{"compound": "dried amorphous SiO2, with strained, exposed Si and 1.4 free OH per nm²", "system": "surface O atom (bonded to Si, and to Si of the adsorbate; 0.9 Å below the adsorbate-free surface's top heavy atom) beside reacted SiH(NMe2)3 (split into C4H13N2Si (on O) and C2H6N (on Si)), coverage 0.69 per nm²", "method": "PBEsol ΔSCF on r²SCAN+rVV10 geometries", "remark": "its lab check passed, but had no case like this; one small patch, and a learned potential made the glass; the surface is metastable, as it has a lower form; other products may be lower", "O 1s binding energy (referenced to the vacuum level of the adsorbate-free surface, calibrated to one measured line) [eV]": 537.61, "O 1s chemical shift referenced to the substrate's own O 1s line [eV]": -0.56}
{"compound": "(001)-oriented monoclinic HfO2 after surface hydroxylation (7.6 × 10¹⁴ OH/cm² in bridging sites)", "system": "surface O atom (bonded to 2 Hf, and to Sn of the adsorbate; 0.6 Å below the adsorbate-free surface's top heavy atom; one of 2 alike) beside the adsorbed product of the step O-H* + Sn(NMe2)4 → O-Sn(NMe2)3* + HNMe2, surface coverage 0.95 nm⁻²", "method": "r²SCAN ΔSCF on r²SCAN+rVV10 geometries", "remark": "its lab check passed, but had no case like this; the product may have lower forms", "O 1s binding energy (referenced to the vacuum level of the adsorbate-free surface, calibrated to one measured line) [eV]": 534.92, "O 1s chemical shift referenced to the substrate's own O 1s line [eV]": -0.38, "initial-state part of BE(O 1s) − BE(substrate O 1s) [eV]": -0.37, "relaxation contribution to the O 1s chemical shift with respect to the substrate peak [eV]": -0.01}
{"compound": "chlorinated α-Al2O3(0001), with 5.1 terminal Cl and 5.1 bridging OH per nm²", "method": "r²SCAN ΔSCF on r²SCAN+rVV10 geometries", "remark": "its lab check passed, but had no case like this", "EB(O 1s) (interior site ~6 Å deep, E_vac = 0, calibrated to one experimental line) [eV]": 538.12}
{"compound": "Si(100)-p(2×2) (clean, buckled dimers)", "system": "O atom (in C6H15O3Si; bonded to C and Si, and to Si of the surface) of reacted Si(OEt)4 (split into C6H15O3Si (on Si) and C2H5O (on Si)), surface coverage 0.85 nm⁻²", "method": "r²SCAN ΔSCF on r²SCAN+rVV10 geometries", "remark": "its lab check passed, but had no case like this; other products may be lower", "O 1s binding energy (referenced to the vacuum level of the adsorbate-free surface, calibrated to one measured line) [eV]": 539.17}